Computed values

Q: What does DFT (PBEsol) give for YLaH6O6 (P-6) (remark: doubtful: the cell and its end members may not have kept one structure)?
A: The excess enthalpy over a mechanical mixture of P63/m YH3O3 and P63/m LaH3O3 is 10.54 meV atom⁻¹.